First-principles data

We ran r2SCAN+rVV10 on the etch step (*Ge)2(*GeCl)SiCl + Cl2(g) → (*Ge)(*GeCl)SiCl2 + *GeCl (Cl2 breaking the Si-Ge back bond) on Cl-terminated Si0.5Ge0.5(100)-(2×1) with one Cl per dimer atom (1.22 nm² slab cell, reaction at the Si with starting bonds of 2.04 Å to Cl and 2.38, 2.39 and 2.46 Å to Ge, of which the 2.39 Å one is cleaved) (remark: one random arrangement of the alloy) and found that its shift in the out-of-plane dipole per cell relative to the pre-step surface (positive toward vacuum, after reaction and loss of any volatile product) is 0.02 e Å.
When the etch step (*O)SiF3 + CF4(g) → *OCF3 + SiF4(g) (CF4 breaking the last Si-O back bond; once the site has reacted with 1 HF) on α-quartz SiO2(0001) surface with 9.7 F atoms/nm² (A_cell = 1.44 nm²) is calculated with r2SCAN+rVV10, the out-of-plane dipole change per cell at the transition state (relative to the surface before reaction, positive outwards) is 0.17 e Å and the shift in the out-of-plane dipole per cell relative to the pre-step surface (positive toward vacuum, after reaction and loss of any volatile product) is 0.02 e Å.
We ran r2SCAN+rVV10 on the etch step (*N)2TiF2 + HCl(g) → (*N)TiClF2 + *NH (HCl breaking the Ti-N back bond; once the site has reacted with 1 HF; Ti in place of the reacting Si atom; the site also has a dative bond to *NH2) on β-Si3N4(0001) slab capped with 6.0 NH2/nm² and 6.0 NH/nm² (A_cell = 1.50 nm²) and found that its shift in the out-of-plane dipole per cell relative to the pre-step surface (positive toward vacuum, after reaction and loss of any volatile product) is -0.40 e Å.
We ran r2SCAN+rVV10 on the etch step (*Si)2(*SiH)SiBr + Br2(g) → (*Si)2SiBr2 + *SiHBr (Br2 breaking the Si-Si dimer bond) on Si(100)-2×1 with the dangling bond of every dimer atom saturated by one H (A_cell = 1.18 nm²) (remark: the molecule's second half may instead land elsewhere or escape) and found that its outward supercell dipole with surface-bound products minus that of the starting surface is -0.08 e Å.
We ran r2SCAN+rVV10 on the reaction O-H* + O-SiH3* → (O)2SiH2* + H2 (later ligand exchange; following O-H* + SiH3(NiPr2) → O-SiH3* + HNiPr2; the grafted Si is bonded to two O of the surface) on hydroxylated monoclinic HfO2(-111), with 2.3 terminal OH and 2.3 bridging OH per nm² (1.31 nm² cell) and found that its shift in the cell's dipole toward the vacuum after the step and purge of any gaseous product, referenced to the pre-step surface is 0.04 e Å.
We ran r2SCAN+rVV10 on the etch step PF3(g) → F (on 1 Al) + PF2 (on 2 Al and 1 O) (PF3 breaking its P-F bond) on bare (1-102)-oriented α-Al2O3 surface (A_cell = 1.22 nm²) (remark: the saddle covers only a later part of the step) and found that its out-of-plane dipole change per cell at the transition state (relative to the surface before reaction, positive outwards) is -0.26 e Å.
When the reaction NH2(g) + H* → NH3(g) (abstraction by a radical) at a surface C atom on (000-1) face of 4H-SiC terminated by hydrogen (A_cell = 0.98 nm²) is calculated with r2SCAN+rVV10, the surface-normal dipole of the simulation cell at the TS minus that of the surface before reaction (positive outwards) is -0.14 e Å and the shift in the cell's dipole toward the vacuum after the step and purge of any gaseous product, referenced to the pre-step surface is -0.05 e Å.
We ran r2SCAN+rVV10 on the etch step (*Ge)(*GeH)2Ge• + CCl4(g) → (*Ge)(*GeH)2GeCl + CCl3(g) (the dangling bond taking Cl from CCl4) on slab of Ge(110) whose top-layer atoms are each capped with one H (A_cell = 1.36 nm²) and found that its out-of-plane dipole change per cell at the transition state (relative to the surface before reaction, positive outwards) is -0.10 e Å, its Hirshfeld atomic charge q(Ge) of the reacting atom at the TS is 0.02 e, its Hirshfeld atomic charge q(C) of the reacting atom at the TS is 0.10 e, its Hirshfeld atomic charge q(Cl) of the reacting atom at the TS is -0.04 e and its shift in the out-of-plane dipole per cell relative to the pre-step surface (positive toward vacuum, after reaction and loss of any volatile product) is -0.15 e Å.
We ran r2SCAN+rVV10 on the etch step *OH + *OH → *O + H2O(g) (H2O forming from OH and a neighbouring OH; once the site has reacted with 2 HCl) on bare bixbyite In2O3(111) (1.78 nm² cell) and found that its out-of-plane dipole change per cell at the transition state (relative to the surface before reaction, positive outwards) is -0.17 e Å, its E_HOMO of the reacted slab (E_vac = 0, any gas product removed) is -6.92 eV, its position of the slab's lowest empty electronic level after the step and loss of any gaseous product (vacuum level set to zero) is -5.53 eV and its shift in the out-of-plane dipole per cell relative to the pre-step surface (positive toward vacuum, after reaction and loss of any volatile product) is -0.48 e Å.
We ran r2SCAN+rVV10 on the reaction Sb(CH3)3(g) → Sb(CH3)2* + CH3* (dissociative adsorption; Sb(CH3)2 goes to the P atom and CH3 to the In atom) at two top atoms that face each other across a trough (bare In and bare P) on clean InP(110) (1.47 nm² cell) and found that its surface-normal dipole of the simulation cell at the TS minus that of the surface before reaction (positive outwards) is 0.38 e Å and its outward dipole moment change of the cell, from the pre-step surface to the adsorbed products is 0.33 e Å.
When the etch step (*C)2(*CH)CH + H2O(g) → (*C)2CH(OH) + *CH2 (H2O breaking the C-C dimer bond) on diamond(100)-(2×1), with one H on each dimer atom (1.01 nm² cell) is calculated with r2SCAN+rVV10, the outward supercell dipole with surface-bound products minus that of the starting surface is 0.01 e Å.
We ran r2SCAN+rVV10 on the etch step SOCl2(g) → Cl (on 1 Al) + SOCl (on 1 Al and 1 N), with the surface's Al-N formed, and Al-N parted (SOCl2 breaking its S-Cl bond) on clean (10-10) facet of AlN (A_cell = 0.93 nm²) (remark: a lower product lies off this path; crowded by its periodic images) and found that its outward supercell dipole with surface-bound products minus that of the starting surface is -0.44 e Å.
We ran r2SCAN+rVV10 on the reaction Sn(NMe2)4 → Sn(NMe2)3* + NMe2* (dissociative adsorption) on clean monoclinic ZrO2(-111) (A_cell = 1.33 nm²) and found that its outward dipole moment change of the cell, from the pre-step surface to the adsorbed products is 0.55 e Å.
We ran r2SCAN+rVV10 on the etch step SOCl2(g) → Cl (on 1 Ga) + SOCl (on 1 Ga and 1 N) (SOCl2 breaking its S-Cl bond) on clean (10-10) facet of GaN (A_cell = 0.99 nm²) (remark: a lower product lies off this path) and found that its outward supercell dipole with surface-bound products minus that of the starting surface is -0.28 e Å.
We ran r2SCAN+rVV10 on the etch step (*Cl)2(*O)2(*OH)Zn → the surface without it + ZnCl2(g) (ZnCl2 leaving; once the site has reacted with 2 HCl) on bare (10-10)-oriented wurtzite ZnO surface (A_cell = 1.34 nm²) and found that its shift in the out-of-plane dipole per cell relative to the pre-step surface (positive toward vacuum, after reaction and loss of any volatile product) is 0.49 e Å.